First-principles data

orthorhombic In3AlNP3 in Amm2, neutral indium vacancy defect (next to 1 N), 32-atom cell, from the pure elements / r2SCAN+rVV10 / E_f: 4.45 eV
tetragonal LiBaGaP2 in I-4m2 / MACE-MPA-0 (machine-learned potential) / incompressibility: 45 GPa
cubic NiSi2 in Fm-3m / DFT-PBEsol / mean density of states in a window of roughly ±0.4 eV centred on EF: 0.269 states/eV per atom
ZrZn3 in P63/mmc / DFT-PBEsol (remark: doubtful: the cell and its end members may not have kept one structure) / alloy formation energy referenced to the P63/mmc phases of zirconium and zinc: -306.3 meV per atom